DFT results

PBE+D3 predicts that orthorhombic zinc germanium nitride ((001)-plane biaxial strain: +2%, cell clamped out of plane) has a calculated band gap of 1.53 eV. In experiments on unstrained ZnGeN2 (Pna21), the band gap is 3.4 eV (direct). PBE+D3(BJ) predicts that zinc-blende aluminum phosphide (space group F-43m, cubic) (at the lattice parameters of GaP) has a calculated band gap of 1.67 eV. In the lab, unstrained AlP (zincblende, F-43m) shows a band gap of 2.45 eV (298 K, indirect).